First-principles data

Mo growth on Mo(111) by thermal ALD, half-cycle A: MoCl<sub>5</sub>, half-cycle B: O<sub>2</sub>, doses: 10 Pa for 2 s then 100 Pa for 10 s, with 5 s purges by a mean-field microkinetic model on RPBE//rev-vdW-DF2 (worse than guessing on published processes) (remark: this model missed its lab check; saturation is unsure, as dense layers rebuild the surface; no growth of Mo, with solid Mo4O11 favoured; that may be false, as this functional puts deposition too far uphill) => net Mo growth per cycle (100 °C) 0.00 atoms/nm², net Mo growth per cycle (200 °C) 0.00 atoms/nm², net Mo growth per cycle (300 °C) 0.00 atoms/nm², net Mo growth per cycle (400 °C) 0.00 atoms/nm²
thermal ALD of Mo3Si on Si-terminated Mo3Si(110) from MoH2Cp2, then SiCl4, then H2, doses: 10 Pa for 2 s then 100 Pa for 10 s then 100 Pa for 10 s, with 5 s purges by a mean-field microkinetic model on r2SCAN+rVV10//rev-vdW-DF2 (worse than guessing on published processes) (remark: this model missed its lab check; growth from the precursor alone may be false; the model has no sink for the precursor's carbon, so any that stays limits growth; no growth of Mo3Si, with solid C favoured; that may be false, as this functional puts deposition too far uphill) => net Mo growth per cycle (300 °C) 0.00 atoms/nm², net Si growth per cycle (300 °C) 0.00 atoms/nm²